Calculated properties

Calculations on WCl5 on hydroxylated β-Ga2O3(010) carrying 5.8 on-top and 5.8 bridging OH groups per square nanometre (0.73 intact molecules per nm²) with RPBE-D3//r2SCAN+rVV10 (remark: not checked against measurements; a bond of the surface opens) yield an electronic adsorption energy ΔE_ads, exothermic negative of -2.08 eV.

Calculations on CF2 on Si-H-terminated α-cristobalite SiO2(101) (4.9 Si-H per nm²) (0.61 intact molecules per nm²) with r2SCAN+rVV10 (remark: not checked against measurements; at best metastable, as a reacted form is lower in r2SCAN+rVV10) yield an electronic adsorption energy ΔE_ads, exothermic negative of -0.21 eV.

With r2SCAN+rVV10//rev-vdW-DF2, we obtain for Ru(CO)5 on CO-covered, Al-terminated RuAl(100) (CO coverage 6.2 nm⁻²) (slab cell with a surface area of 1.61 nm²) (remark: the same calculation in rev-vdW-DF2 missed its lab check on clean surfaces) an adsorbate binding energy (negative = attractive) of -2.41 eV and a change in adsorption energy relative to the clean surface (positive = weaker binding) of -0.11 eV.

With RPBE//rev-vdW-DF2, we obtain for Ir(acac)(CO)2 adsorbed on Ir(111) precovered with 5.6 NH per nm² (1.61 nm² cell, acac: acetylacetonate) (remark: the same calculation in rev-vdW-DF2 missed its lab check on clean surfaces; the layer has a lower arrangement that the search missed; the search may have missed a lower arrangement of the layer) an adsorbate binding energy (negative = attractive) of -0.09 eV.

Calculations on IrCl(CO)3 adsorbed on the Al/Ir-terminated (110) surface of IrAl precovered with Al at 3.9 nm⁻² (slab cell with a surface area of 1.02 nm²) with RPBE//rev-vdW-DF2 (remark: the same calculation in rev-vdW-DF2 missed its lab check on clean surfaces; an adsorbed state may be short-lived; it may split as it lands) yield an adsorbate binding energy (negative = attractive) of -2.05 eV.

With RPBE-D3//r2SCAN+rVV10, we obtain for OH adsorbed on Si(100)-(2×1), with one Br on each dimer atom (coverage 0.85 per nm², intact) (remark: not checked against measurements; a bond of the surface opens) an electronic adsorption energy ΔE_ads, exothermic negative of -2.30 eV.

With r2SCAN+rVV10//rev-vdW-DF2, we obtain for CH3 adsorbed on Si-terminated PtSi(011) (axes b < a < c) precovered with 3.8 CH3 per nm² (slab cell with a surface area of 1.58 nm²) (remark: the same calculation in rev-vdW-DF2 missed its lab check on clean surfaces) an adsorbate binding energy (negative = attractive) of -2.96 eV and a change in adsorption energy relative to the clean surface (positive = weaker binding) of 0.12 eV.

With rev-vdW-DF2, we obtain for CoCp2 adsorbed on bare Ta(110) (coverage 0.81 per nm², intact) (remark: the same calculation in r2SCAN+rVV10 missed its lab check; partly dissociated, with a bond stretched by over 18%; at best metastable, as a reacted form is lower in r2SCAN+rVV10) an electronic adsorption energy ΔE_ads, exothermic negative of -5.11 eV.

With r2SCAN+rVV10//rev-vdW-DF2, we obtain for CH2CHNCH2 adsorbed on Al-terminated NiAl(100) (remark: the same calculation in rev-vdW-DF2 missed its lab check) an adsorbate binding energy (negative = attractive) of -3.67 eV and a formation energy relative to CH4(g), NH3(g) and H2(g) of 1.96 eV.

Calculations on AlClI2 adsorbed on Al/Cu-terminated η2-CuAl(001) (axes b < c < a) with rev-vdW-DF2 (remark: this method missed its lab check) yield an adsorbate binding energy (negative = attractive) of -2.44 eV and a formation energy ΔEf with respect to solid aluminum and gaseous HCl, HI and H2 of -5.24 eV.

With optB88-vdW//rev-vdW-DF2, we obtain for WO2F on Si-terminated tetragonal WSi2(112) with 4.8 preadsorbed O atoms per nm² (slab cell with a surface area of 1.24 nm²) (remark: the same calculation in rev-vdW-DF2 missed its lab check on clean surfaces; the surface itself rearranges) an adsorbate binding energy (negative = attractive) of -4.44 eV and a change in adsorption energy relative to the clean surface (positive = weaker binding) of 0.10 eV.

With optB88-vdW//rev-vdW-DF2, we obtain for Ru(tmm)(CO)3 adsorbed on Ru(10-15) precovered with 8.9 CO per nm² (1.69 nm² cell, tmm: trimethylenemethane) (remark: the same calculation in rev-vdW-DF2 missed its lab check on clean surfaces; an adsorbed state may be short-lived) an adsorbate binding energy (negative = attractive) of -2.52 eV.

With rev-vdW-DF2, we obtain for SiH3N(CH3)2 adsorbed on Si-terminated C54-TiSi2(111) precovered with 8.8 Si per nm² (1.36 nm² cell) (remark: this method missed its lab check on clean surfaces) an adsorbate binding energy (negative = attractive) of -0.88 eV.

Calculations on NbCl5 on CH3-covered, Si-terminated NbSi2(10-12) (CH3 coverage 6.5 nm⁻²) (slab cell with a surface area of 1.53 nm²) with optB88-vdW//rev-vdW-DF2 (remark: the same calculation in rev-vdW-DF2 missed its lab check on clean surfaces; the surface itself rearranges; includes a transfer of charge that depends on the cell, and is probably overstated; may include a further rebuilding of the surface) yield an adsorbate binding energy (negative = attractive) of -1.17 eV.

Calculations on AlEt3 adsorbed on bare GaAs(110) (0.74 intact molecules per nm²) with rev-vdW-DF2//r2SCAN+rVV10 (remark: the same calculation in r2SCAN+rVV10 missed its lab check; partly dissociated, with a bond stretched by over 18%; counts from the monomer, though the vapour can be largely dimers) yield an electronic adsorption energy ΔE_ads, exothermic negative of -1.26 eV.

With ωB97M-V//r2SCAN+rVV10, we obtain for TaCl5 adsorbed on GaN(0001) with OH on 3/4 of the top Ga atoms and H2O on the remaining 1/4 (0.95 intact molecules per nm²) (remark: not checked against measurements; the slab has an unscreened polarization field; the surface is metastable, as it has a lower form; a bond of the surface opens) an electronic adsorption energy ΔE_ads, exothermic negative of -1.83 eV.

With r2SCAN+rVV10, we obtain for DEZ/ZrN(100) (clean surface) (0.73 intact molecules per nm²) (remark: this method missed its lab check) an electronic adsorption energy ΔE_ads, exothermic negative of -1.72 eV.

With optB88-vdW//rev-vdW-DF2, we obtain for Al(N(CH3)2)I2 adsorbed on Al-terminated D023-ZrAl3(110) (remark: the same calculation in rev-vdW-DF2 missed its lab check; some starts fell apart, so it may be short-lived) an adsorbate binding energy (negative = attractive) of -2.81 eV and a ΔE_form, energy zero set by solid Al and CH4, NH3, HI and H2 gases of -3.40 eV.

With ωB97M-V//r2SCAN+rVV10, we obtain for Zr(NMe2)4 adsorbed on bare β-Si3N4(0001) (0.67 intact molecules per nm²) (remark: not checked against measurements; partly dissociated, with a bond stretched by over 18%; the surface is metastable, as it has a lower form) an electronic adsorption energy ΔE_ads, exothermic negative of -9.43 eV.

With rev-vdW-DF2, we obtain for adsorbed AlH3(N(CH3)3) on CoAl(110) with mixed Al/Co termination and a precoverage of 6.6 CO per nm² (slab cell with a surface area of 0.91 nm²) (remark: this method missed its lab check on clean surfaces) an adsorbate binding energy (negative = attractive) of -2.97 eV.

With HSE06-D3//r2SCAN+rVV10, we obtain for SiMe3Cl adsorbed on bare tetragonal SrTiO3(001), TiO2-ended (0.83 intact molecules per nm²) (remark: not checked against measurements; the real surface's reconstruction is left out; at best metastable, as a reacted form is lower in r2SCAN+rVV10) an electronic adsorption energy ΔE_ads, exothermic negative of -1.01 eV.

With r2SCAN+rVV10, we obtain for N2H4* on rutile TiO2(110) fluorinated with 5.2 on-top and 5.2 bridging F per nm² (0.87 intact molecules per nm²) (remark: not checked against measurements; depends on the slab's thickness; the surface is metastable, as it has a lower form) an electronic adsorption energy ΔE_ads, exothermic negative of -1.25 eV.

With RPBE//rev-vdW-DF2, we obtain for atomic I on Rh (111) pre-dosed with Me-amd at 2.5 nm⁻² (1.57 nm² cell, Me-amd: N,N'-dimethylacetamidinate) (remark: the same calculation in rev-vdW-DF2 missed its lab check on clean surfaces) an adsorbate binding energy (negative = attractive) of -2.46 eV.

Calculations on Mo(CH2CHCH2)Cp(CO)2 adsorbed on Mo(110) precovered with 9.1 NH per nm² (slab cell with a surface area of 1.75 nm²) with RPBE//rev-vdW-DF2 (remark: the same calculation in rev-vdW-DF2 missed its lab check on clean surfaces; the layer has a lower arrangement that the search missed) yield an adsorbate binding energy (negative = attractive) of 0.55 eV.